Calculated properties

r2SCAN predicts that GaSiTa3 (Cmmm) has an average interband contribution to Im(ε) in the 800–2500 nm range of 38.
r2SCAN predicts that Fe3N8W4 (C2/m) has a mean Fe Bader volume of 8.6 Å³, a mean W Bader volume of 10.5 Å³ and a mean N Bader volume of 10.7 Å³.
r2SCAN gives Ag3Au (Pmmm) an ε1 at 633 nm of -17 and a dielectric loss factor ε″ at 633 nm wavelength of 2.2.
r2SCAN predicts that GeLi4Pd2Tl (P-4m2) has a 450 nm reflectance of 42 %, a 550 nm reflectance of 78 %, a 633 nm reflectance of 86 % and a 650 nm reflectance of 87 %.
r²SCAN+rVV10 gives C5H9Br4FeN2 (P21) a calculated bandgap energy of 1.93 eV.
r2SCAN gives PrIr2Ge2 (P4/nmm) a 450 nm reflectance of 43 %, a 550 nm reflectance of 51 %, a 633 nm reflectance of 52 % and a 650 nm reflectance of 52 %.
HSE06 gives Au2PoS (Cm) a calculated bandgap energy of 0.00 eV.
r2SCAN gives CuN4Ti8 (C2/m) a free-carrier plasma energy without interband screening of 2.39 eV, a lowest bare plasma energy over all polarisations of 1.64 eV, a lowest plasmon energy ħω_pl of 14.53 eV, a percentage of solar radiation absorbed by an opaque slab of 46 %, a luminous transmittance T_lum for a 10 nm thin film of 26 % and a width of the photon-energy range with hyperbolic dispersion of 0.00 eV.